Compound, Space group, Method, Remark, "Normalized volume derivative of the magnetic moment, (V/M)(dM/dV)", Bulk modulus under hydrostatic loading [GPa]
GdZnAl, P63/mmc, r2SCAN meta-GGA, -, 0.04, 70.0
IrCoFe₄Si₂, P4̄m2, r2SCAN meta-GGA, -, 0.97, 226
Fe2Co2Al, R-3m, r2SCAN meta-GGA, -, 0.65, 170
Pr2Mn3Cu9As7, P-6, r2SCAN meta-GGA, 4f moments left out, 0.33, 102
ZnRh₂Cr, P4/mmm, r2SCAN meta-GGA, -, 0.98, 198
RuMn₃Sr₆O₁₄, Amm2, r2SCAN+U, -, 0.51, 144
Ti4NiCu, P4/mmm, r2SCAN meta-GGA, -, 8.61, 140
Mn₈Mo₃Hf, P3m1, r2SCAN meta-GGA, -, 1.57, 119
AlMn₄Ti₅, P4/mmm, r2SCAN meta-GGA, -, 5.14, 107
CoNi₂Se₄, C2/m, r2SCAN meta-GGA, -, 2.57, 83.3
PdNi₂Ti₃, P4/mmm, r2SCAN meta-GGA, -, 2.36, 156
Mn₂LaP₂, I4/mmm, r2SCAN meta-GGA, -, 0.69, 77.7
Fe2CoAl8, C2/m, r2SCAN meta-GGA, -, 4.00, 108
PtFeSc₄, C2/c, r2SCAN meta-GGA, -, 1.11, 67.6
Ti3ZnAl2, Cmmm, r2SCAN meta-GGA, -, 0.87, 114
Al₉Fe₃Y, C2/m, r2SCAN meta-GGA, -, 1.68, 112
ZrSc₆Y, P6̄m2, r2SCAN meta-GGA, -, 0.84, 57.1
Ir₂Sc₂O₇, Fd3̄m, r2SCAN meta-GGA, -, 0.03, 228
Rh₄FeV₄, I4/mmm, r2SCAN meta-GGA, -, 2.18, 223
Fe₃Ca₂B₅, C2, r2SCAN meta-GGA, -, 4.66, 117
CaAlF6, Fm-3m, r2SCAN meta-GGA, -, 0.01, 62.0
Al₂PdCr, P4/mmm, r2SCAN meta-GGA, -, 0.86, 129
Pt₂CaO₄, P4₂/mmc, r2SCAN meta-GGA, -, 1.20, 83.2
Pt₃CoY₄, Pmm2, r2SCAN meta-GGA, -, 1.02, 92.6